Simulation summary

Within PBEsol (partly with r2SCAN force constants) + T-matrix and Boltzmann transport, Be on Hf's site in monoclinic HfO2 in P21/c (charge -2, Be relaxed off the site, like an interstitial beside a vacancy, no free-carrier scattering, 1e20 defects/cm³, 300 K, relaxation-time approximation) (remark: the same calculation in r2SCAN missed its lab check on dopants that give free carriers; the defect's scattering is probably a little low; the host's anharmonic force constants fit less well than usual) is found to have a frequency below which phonons contribute 50% of κ_L of 2.1 THz and a MFP at the 50% point of the phonon thermal conductivity accumulation function of 30 nm.
the gas-phase atomization of AgI to Ag + I was studied in ωB97M-V//ωB97X-D3(BJ) (remark: not checked against measurements; includes a large, rough spin-orbit shift), where its D_0 equals 2.46 eV.
Within RPBE//rev-vdW-DF2, PH* on Co(0001) (remark: the same calculation in rev-vdW-DF2 missed its lab check) is found to have a formation energy w.r.t. PH₃(g) + H₂(g) of -0.90 eV.
Within ωB97M-V/SMD//B3LYP-D4, aqueous GeH(GeH3)(OH)-H (before any attack on the bond shown by the dash) is found to have a Ge-H WBO (bond to leaving group) of 0.93, an IAO partial charge of the central Ge of 0.71 e, an intrinsic atomic orbital (IAO) charge of the departing hydrogen of -0.11 e, an orbital energy of the HOMO of -9.608 eV and a LUMO energy (may be a diffuse state) of 1.107 eV.
The reaction P=O + HF → P(F)-OH of one molecule with one P=O bond in amorphous phosphosilicate with a 1:8 phosphorus-to-silicon atom ratio (represented by Si₃₂P₄O₇₄) (at one 1.45 Å bond picked for a low transition state, with the attacked P bonded to 4 O, and the double bond's O to 1 P, with the molecule beside it, before it reacts) was studied in r2SCAN+rVV10 (remark: the glass is a bond-switching model), where its distance from the attacked P to the double bond's O equals 1.48 Å, its P(attacked)–F(molecule) distance equals 3.06 Å, its F(molecule)–H(transferred) distance equals 1.03 Å and its distance from the double bond's O to the transferred H equals 1.34 Å.
The reaction O-H* + AlEt3 → O-AlEt2* + C2H6 (AlEt3 = triethylaluminium) on methylated a-SiO₂ representing SiOCH, with surface densities of 2.8 nm⁻² for Si-CH₃ and 1.4 nm⁻² for OH (surface cell area 1.45 nm², p = 10 Pa) was studied in transition-state theory on HSE06-D3(BJ)//r2SCAN+rVV10 (remark: r2SCAN+rVV10 missed its lab check on sticking probabilities; one patch of a glass that a learned potential made; the slab may have a lower form), where its log10 of the net rate per site in s⁻¹ at 150 °C, ignoring competing reactions equals 4.4, its log10 of the net rate per site in s⁻¹ at 250 °C, ignoring competing reactions equals 4.3, its log10 of the net rate per site in s⁻¹ at 350 °C, ignoring competing reactions equals 4.2 and its log10 of the net rate per site in s⁻¹ at 450 °C, ignoring competing reactions equals 3.7.
gaseous ZnEt(OSiMe3) (name: ethyl(trimethylsiloxo)zinc) was studied in ωB97M-V without VV10//ωB97X-D3(BJ) (remark: not checked against measurements), where its mean static electronic polarisability equals 17.1 Å3.
Within HSE06 on r2SCAN geometries, an O atom (bonded to 2 In and 1 Ga; 2.96 Å from the defect) at interstitial H (charge -1; as H on metal; nearest metals In at 1.8 Å, In at 2.1 Å, Zn at 2.2 Å, Zn at 2.8 Å and Ga at 3.0 Å) in amorphous In-Ga-Zn oxide (In:Ga:Zn = 4:1:1) (remark: such values missed their lab check; a learned potential made the glass; the structure isn't a minimum in HSE06; usually not the lowest form at this charge) is found to have a ¹⁷O NMR quadrupolar coupling parameter C_Q of 5.34 MHz.